Crystal & Case & Functional & Remark & Quadrupole coupling C_Q of ¹⁷O [MHz] & Field-gradient asymmetry η \\
\hline
amorphous InGaZnO4 quenched at 3 K/ps & O atom (bonded to 1 In and 3 Zn at 1.97 to 2.12 Å), quenched structure 1, no defects & DFT-r2SCAN & such values missed their lab check; a learned potential made the glass & 2.67 & 0.76 \\